Calculated properties

Na2LiNb3Rh3In3 in Imm2, #44 by HSE06 (remark: doubtful) → electron effective mass 0.25 m_e
MgCd5S4Te2 in Cm, #8, substitutional Zn on the Cd site (site 3 of 5), 1 in every 15 substituted by PBEsol → substitution energy -0.2 eV